Computed values

Compound & Symmetry & Case & Functional & Result \\
\hline
Nb₂ZrN₃ & P3̄m1 & constrained to the TiNb₂N₃ lattice & PBE & average nearest-neighbor distance ⟨d_NN⟩ 2.172 Å; average Zr-site bond length (6 nearest neighbors) 2.210 Å \\
InGaZnO4 & R3m & +1.5% biaxial strain in the (0001) plane, other dimensions held & PBE & average nearest-neighbor distance ⟨d_NN⟩ 2.027 Å; distance from indium to the closest atom in its first coordination shell 2.237 Å; longest In–X distance (X = first-shell neighbor) 2.243 Å \\
Ge₃Sn₂SiN₈ & Pm & +3% strain along [100], no Poisson relaxation & PBEsol & average nearest-neighbor distance ⟨d_NN⟩ 1.848 Å; distance from germanium to the closest atom in its first coordination shell 1.840 Å; longest Ge–X distance (X = first-shell neighbor) 1.885 Å \\
ZrTe₂ (zirconium ditelluride) & - & isolated sheet, -0.75% equibiaxial in-plane strain & PBEsol & average nearest-neighbor distance ⟨d_NN⟩ 2.877 Å; distance between the outermost atomic planes 3.658 Å; distance from zirconium to the closest atom in its first coordination shell 2.877 Å; longest Zr–X distance (X = first-shell neighbor) 2.877 Å \\
L11 CuNi & R3̄m & -2.4% strain along [11̄00], no Poisson relaxation & LDA & average nearest-neighbor distance ⟨d_NN⟩ 2.397 Å; distance from copper to the closest atom in its first coordination shell 2.397 Å; longest Cu–X distance (X = first-shell neighbor) 2.448 Å \\
Na₅Sb₅P₆H₂ & Cm & applied [100]–[010] shear of +3% & PBE & average nearest-neighbor distance ⟨d_NN⟩ 2.475 Å; distance from sodium to the closest atom in its first coordination shell 2.395 Å; longest Na–X distance (X = first-shell neighbor) 3.795 Å \\
Bi₃PO₇ & P1̄ & constrained to the Bi₃SbO₇ lattice & PBE & average nearest-neighbor distance ⟨d_NN⟩ 1.917 Å; average P-site bond length (6 nearest neighbors) 1.808 Å \\
PbS (lead sulfide) & Fm3̄m & constrained to the BaS lattice & r2SCAN & average nearest-neighbor distance ⟨d_NN⟩ 3.211 Å; average Pb-site bond length (6 nearest neighbors) 3.211 Å \\
In (indium) & I4₁/amd & - & r2SCAN & average nearest-neighbor distance ⟨d_NN⟩ 3.077 Å; lattice constant a 5.956 Å; c-axis lattice parameter 3.097 Å; average In-site bond length (6 nearest neighbors) 3.084 Å \\
ZrHfGeSiO₈ & I4̄ & -2.4% strain along [001], no Poisson relaxation & PBEsol & average nearest-neighbor distance ⟨d_NN⟩ 1.780 Å; distance from zirconium to the closest atom in its first coordination shell 2.104 Å; longest Zr–X distance (X = first-shell neighbor) 2.250 Å \\
Pt2MnGa & Fm-3m & on the lattice of Co2MnGa & PBEsol & average nearest-neighbor distance ⟨d_NN⟩ 2.439 Å; average Pt-site bond length (8 nearest neighbors) 2.439 Å \\
NbTaAl₂O₈ & Cm & (001) biaxial strain, ε_∥ = +1.5%, ε_⊥ = 0 & PBE & average nearest-neighbor distance ⟨d_NN⟩ 1.894 Å; distance from aluminum to the closest atom in its first coordination shell 1.840 Å; longest Al–X distance (X = first-shell neighbor) 2.014 Å \\